First-principles data

r²SCAN run on AlZn (I4₁/amd) finished: basal-plane ρλ = 5.924 10⁻¹⁶ Ω m², out-of-plane (c-axis) ρλ product = 6.700 10⁻¹⁶ Ω m²
HSE06 run on CaC₂N₂SeS (P1̄) finished: maximum phonon frequency at Γ (simulation cell) = 2123 1/cm
revTPSS run on MgNaN (Ama2) finished: average volume per atom = 16.9 Å3/atom
PBEsol run on HfTiRuPtSb2 (Cc), +1.6% uniaxial strain along [010] (remark: without LO-TO splitting) finished: highest Γ-point phonon frequency = 251 1/cm
r²SCAN run on η-AuSn₄ (Ccce), (010) in-plane biaxial strain of -0.8% (remark: without LO-TO splitting) finished: highest Γ-point phonon frequency = 139 1/cm
r²SCAN run on GeSi₄C₄Sn (I4̄), ε_[001] = +0.75%, uniaxial (remark: without LO-TO splitting) finished: highest Γ-point phonon frequency = 760 1/cm
PET-MAD-S 1.6 (machine-learned potential) run on ZrTaB₄ (Immm) finished: formation energy per atom = -0.90 eV/atom
HSE06 run on Fr₂TlInCl₆ (Fm3̄m) finished: formation energy per atom = -1.60 eV/atom
vdW-DF3-opt1 run on SrCaCu2Ga2 (P-3m1) finished: calculated band gap Eg = 0.00 eV
r2SCAN+SOC run on HfZrSn₂Te₈ (I4̄m2) finished: electronic density of states near the Fermi level (within about 0.4 eV) = 0.338 states/eV per atom
PET-OMAD-S (machine-learned potential) run on Rh2GeSb (Pmc21) finished: formation energy per atom = -0.53 eV/atom
optPBE-vdW run on Pt2InGa (P4/mmm) finished: formation energy per atom = -0.41 eV/atom
mBEEF run on Al₃In₅ (Amm2) (remark: doubtful: the cell and its end members may not have kept one structure) finished: mixing energy relative to Al and In in the P63/mmc structure = 135.3 meV/atom
PET-OMat-S (machine-learned potential) run on Cs₂NaTaSe₄ (I4̄2m) finished: average volume per atom = 37.0 Å3/atom
HSE06 run on Pd₃Zn (Pm3̄m), +1.5% (001) biaxial strain, out-of-plane dimension fixed (remark: without LO-TO splitting) finished: highest Γ-point phonon frequency = 204 1/cm
r2SCAN+SOC run on Ac₂AlInTe₄ (Pm) finished: formation energy per atom = -1.23 eV/atom
r²SCAN run on V₂W (P3̄m1) finished: bulk resistivity at room temperature = 17.3 μΩ-cm
HSE06 run on YAsTe (P4/nmm), under 4.5 GPa finished: electronic density of states near the Fermi level (within about 0.2 eV) = 0.259 states/eV per atom
r²SCAN run on Fr2TlIn3Cl6 (Amm2) finished: me* = 0.58 m_e
PBEsol run on D022 TaNi3 (I4/mmm) finished: formation energy per atom = -0.39 eV/atom
PBEsol run on ZnCoP₂O₇ (P1) finished: lowest optical phonon frequency at Γ (imaginary shown as negative) = 92.06 1/cm
PET-OMat-S (machine-learned potential) run on Sn₂PbSi (P3m1) finished: average volume per atom = 33.7 Å3/atom
PBEsol run on Rb₃LaF₆ (C2/m) finished: average volume per atom = 22.4 Å3/atom
HISS run on Cs4Zn2SnSi (Amm2) finished: directionally averaged hole effective mass (harmonic mean) = 0.770 m_e, G_Hill = 4.62 GPa, polycrystalline Young's modulus (Hill) = 12.37 GPa, maximum phonon frequency at Γ (simulation cell) = 334.8 1/cm, enthalpy of mixing ΔH_mix from the Cmcm end members Cs₂ZnSi and Cs₂ZnSn = -2.316 meV/atom, νH = 0.339